ZrHf$_{2}$Se$_{3}$Te$_{3}$ (Cm) | PBE+D3(BJ) | lattice constant a 14.43 Å | lattice parameter b 3.800 Å | c 9.230 Å | β angle of the conventional unit cell 107.2 deg
demicheleite-(I) (bismuth sulfide iodide), Pb incorporated on the Bi sublattice, 1 in 8 | r²SCAN+D3(BJ) | lattice constant a 8.627 Å | lattice parameter b 4.153 Å | c 10.38 Å | doped-site bond distance d$_{avg}$, averaged over the 3 nearest neighbours 2.828 Å | change in cell volume per atom -0.319 %
Ge$_{3}$Si$_{3}$N$_{8}$ (R3), Se incorporated on the N sublattice (next to 3 Si), 1 in 16 | PBEsol | lattice constant a 9.643 Å | c 5.800 Å | doped-site bond distance d$_{avg}$, averaged over the 3 nearest neighbours 2.292 Å | change in cell volume per atom 6.510 %
GeSi$_{3}$O$_{8}$ (P2/m) | PBEsol | lattice constant a 4.247 Å | lattice parameter b 2.734 Å | c 8.519 Å
Mg4SnSi3N8 (C2) | PBE | lattice constant a 6.646 Å | lattice parameter b 8.403 Å | c 6.655 Å
NbSiC2 (P-4m2), P substituting for C, 1 in 16 | PBEsol | lattice constant a 3.210 Å | c 4.862 Å | doped-site bond distance d$_{avg}$, averaged over the 4 nearest neighbours 2.369 Å | change in cell volume per atom 2.418 %
LiNbO3-type lithium metatantalate | PBEsol | lattice constant a 5.140 Å | c 13.77 Å | crystal density 7.460 g/cm^3 | mean nearest-neighbour distance 1.940 Å | mean bond length at the Ta site for 6-fold coordination 1.989 Å [experiment: a = 5.153, c = 13.78 Å (rhombohedral perovskite), density 7.454 g/cm³ (trigonal, 298 K, X-ray density)]
SnSSe (P2$_{1}$/m), Sb incorporated on the Se sublattice, 1 in 8 | r²SCAN+D3(BJ) | lattice constant a 5.896 Å | lattice parameter b 3.801 Å | c 6.549 Å | doped-site bond distance d$_{avg}$, averaged over the 3 nearest neighbours 2.904 Å | change in cell volume per atom -1.039 %
ZnCdS$_{2}$ (P$\bar{4}$m2) | r2SCAN | lattice constant a 3.957 Å | c 5.709 Å
Zn$_{5}$CdS$_{5}$Se (P3m1) | PBE | lattice constant a 3.934 Å | c 19.41 Å
Co$_{3}$Fe$_{2}$ (I4/mmm) | PBE | lattice constant a 2.832 Å | c 14.17 Å | crystal density 8.431 g/cm^3 | mean nearest-neighbour distance 2.431 Å | shortest interatomic distance 2.423 Å
NiAl7 (P-1) | PBEsol | lattice constant a 2.822 Å | lattice parameter b 4.767 Å | c 9.067 Å
Mg$_{4}$CdSeTe$_{4}$ (R$\bar{3}$m) | r2SCAN | lattice constant a 4.164 Å | c 51.04 Å
W$_{3}$NbS$_{4}$Se$_{4}$ (P3m1), P incorporated on the Se sublattice (site 2 of 4), 25% P | PBE+D3(BJ) | lattice constant a 3.223 Å | c 24.77 Å | doped-site bond distance d$_{avg}$, averaged over the 3 nearest neighbours 2.450 Å | change in cell volume per atom -1.645 %
Sn$_{8}$AuPd (C222) | PBEsol | lattice constant a 6.502 Å | lattice parameter b 11.58 Å | c 6.432 Å | crystal density 8.594 g/cm^3 | mean nearest-neighbour distance 2.796 Å | shortest interatomic distance 2.788 Å
Cd$_{8}$S$_{5}$Se$_{3}$ (P3m1), Cl incorporated on the S sublattice (site 3 of 5), 1 in 15 | r2SCAN | lattice constant a 4.243 Å | c 27.68 Å | doped-site bond distance d$_{avg}$, averaged over the 4 nearest neighbours 2.798 Å | change in cell volume per atom 1.264 %
GaAl4As5 (R3m) | PBE | lattice constant a 4.058 Å | c 49.63 Å | crystal density 3.888 g/cm^3 | mean nearest-neighbour distance 2.482 Å | shortest interatomic distance 2.479 Å
Zn$_{2}$MgO$_{3}$ (P6$_{3}$mc), Ga incorporated on the Zn sublattice (site 2 of 2), 1 in 12 | PBE | lattice constant a 3.302 Å | c 15.76 Å | doped-site bond distance d$_{avg}$, averaged over the 4 nearest neighbours 1.915 Å | change in cell volume per atom 0.638 %
In$_{2}$TeSe (Cm) | PBE+D3(BJ) | lattice constant a 17.33 Å | lattice parameter b 4.184 Å | c 7.238 Å | crystal density 5.588 g/cm^3 | mean nearest-neighbour distance 2.715 Å | β angle of the conventional unit cell 98.82 deg
CsCuO (Cmcm), F substituting for O, 12.5% F | PBEsol | lattice constant a 5.905 Å | lattice parameter b 10.39 Å | c 4.941 Å | doped-site bond distance d$_{avg}$, averaged over the 2 nearest neighbours 2.308 Å | change in cell volume per atom 0.220 %
SnSe (I4/mmm), Al substituting for Sn, under +0.75% of biaxial strain in the (001) plane, 12.5% Al | rev-vdW-DF2 | lattice constant a 4.293 Å | c 5.947 Å | doped-site bond distance d$_{avg}$, averaged over the 6 nearest neighbours 2.885 Å | change in cell volume per atom -1.204 %
rhombohedral In$_{2}$GaAlP$_{4}$ (R3m, #160) | PBE | lattice constant a 4.051 Å | c 39.79 Å
ReWO$_{6}$ (P4/mmm), vanadium incorporated on the W sublattice, 1 in 4 | PBEsol | lattice constant a 5.336 Å | c 3.764 Å | doped-site bond distance d$_{avg}$, averaged over the 6 nearest neighbours 1.881 Å | change in cell volume per atom -1.349 %
MoNbS$_{3}$Se (P3m1), Br incorporated on the S sublattice (site 1 of 3), 1 in 12 | r²SCAN+D3(BJ) | lattice constant a 3.299 Å | c 12.38 Å | doped-site bond distance d$_{avg}$, averaged over the 3 nearest neighbours 2.621 Å | change in cell volume per atom 0.728 %
Ti$_{4}$WC$_{5}$ (R$\bar{3}$m), Nb incorporated on the Ti sublattice (site 2 of 2), 8.33% Nb | PBE | lattice constant a 3.072 Å | c 37.81 Å | doped-site bond distance d$_{avg}$, averaged over the 6 nearest neighbours 2.196 Å | change in cell volume per atom 0.704 %
InSb (P3m1), Si substituting for In, 1 in 18 | PBEsol | lattice constant a 4.604 Å | c 7.495 Å | doped-site bond distance d$_{avg}$, averaged over the 4 nearest neighbours 2.652 Å | change in cell volume per atom -0.919 %
L10 iron palladium | PBEsol | lattice constant a 2.663 Å | c 3.710 Å | crystal density 10.24 g/cm^3 | mean nearest-neighbour distance 2.643 Å | shortest interatomic distance 2.643 Å [experiment: a = 2.73, c = 3.73 Å (L1_0, small primitive tetragonal cell)]
Si$_{4}$C$_{3}$Ge (Cm) | PBE | lattice constant a 12.38 Å | lattice parameter b 3.223 Å | c 5.801 Å | β angle of the conventional unit cell 117.5 deg
HfTiSi4 (C2/m), Al substituting for Si (next to 3 Hf, 4 Si and 1 Ti), 12.5% Al | PBE | lattice constant a 14.05 Å | lattice parameter b 3.649 Å | c 7.288 Å | doped-site bond distance d$_{avg}$, averaged over the 8 nearest neighbours 2.707 Å | change in cell volume per atom 1.046 %
Sn$_{4}$SiGe$_{3}$ (P3m1) | r2SCAN | lattice constant a 4.306 Å | c 14.12 Å
Zn$_{2}$CdMgO$_{4}$ (Pm) | PBEsol | lattice constant a 5.348 Å | lattice parameter b 3.311 Å | c 5.793 Å
Al$_{2}$GaAs$_{3}$ (P3m1) | PBEsol | lattice constant a 4.022 Å | c 9.846 Å